DFT results

| compound | symmetry | case | method | remark | result |
|---|---|---|---|---|---|
| Al4Cu(10-11) surface | R-3m | 4.9 Å thick layer | LDA | doubtful | density of states within about 0.2 eV of the Fermi energy 0.389 states/eV per atom |
| Se10Sn4Ti | C2/m | atomically thin sheet, 1 ML | rVV10 | - | density of states within about 0.2 eV of the Fermi energy 0.197 states/eV per atom |
| HfNb2Sn2Zr | I4mm | - | HSE | - | density of states within about 0.2 eV of the Fermi energy 0.384 states/eV per atom |
| InSSeZr(11-20) surface | R3m | 7.2 Å thick layer | r2SCAN+SOC | - | density of states within about 0.2 eV of the Fermi energy 0.401 states/eV per atom |
| Ir2Rh | - | film, in (001) orientation,, t ≈ 11 Å, outermost Rh atoms replaced with Au | GGA-PBEsol | - | density of states within about 0.2 eV of the Fermi energy 1.232 states/eV per atom |
| Ag2InMg8(010) surface | Imm2 | 14.2 Å thick layer | r²SCAN | doubtful | density of states within about 0.2 eV of the Fermi energy 0.421 states/eV per atom |
| CoMoNi2Si5(010) surface | Imm2 | 5.7 Å thick layer | r²SCAN | - | density of states within about 0.2 eV of the Fermi energy 0.371 states/eV per atom |
| Ga3NbZr4(101) surface | I4/mcm | 11.7 Å thick layer | r2SCAN+SOC | - | density of states within about 0.2 eV of the Fermi energy 0.999 states/eV per atom |
| In3La3Pt2(10-10) surface | P-62m | 20.2 Å thick layer | r2SCAN+SOC | doubtful | density of states within about 0.2 eV of the Fermi energy 0.640 states/eV per atom |
| titanium ditelluride (TiTe2) | R-3m | atomically thin sheet, N = 2 layers | rVV10 | - | density of states within about 0.2 eV of the Fermi energy 0.496 states/eV per atom |
| BiSc3Te2(110) surface | I4/mmm | 8.8 Å thick layer | HSEsol | - | density of states within about 0.2 eV of the Fermi energy 0.389 states/eV per atom |
| trivanadium tetrasulfide (V3S4) | C2/m | (010) face, 7.9 Å thick layer | r²SCAN | not the ground state; doubtful | density of states within about 0.2 eV of the Fermi energy 0.270 states/eV per atom; spin polarisation near the Fermi level 83.01 %; maximum spin magnetic moment on a single atom 2.086 μB |
| Ga2Mn2Si | - | film, in (0001) orientation,, about 10 Å thick, orientation given in the ordered crystal's axes, with aluminum in place of the outermost gallium | HSE | - | density of states within about 0.2 eV of the Fermi energy 0.332 states/eV per atom; spin polarisation near the Fermi level -52.75 %; maximum spin magnetic moment on a single atom 3.689 μB |
| CrRh(110) surface | P4/mmm | 9.2 Å thick layer | v2-sregTM | - | density of states within about 0.2 eV of the Fermi energy 1.284 states/eV per atom; spin polarisation near the Fermi level 47.32 %; maximum spin magnetic moment on a single atom 3.426 μB |
| VP4 | C2/m | (001) surface, 19.5 Å film | LDA | - | density of states within about 0.2 eV of the Fermi energy 0.380 states/eV per atom |
| Co3Mo2Si4(100) surface | Imm2 | 7.7 Å thick layer | r²SCAN | - | density of states within about 0.2 eV of the Fermi energy 0.383 states/eV per atom |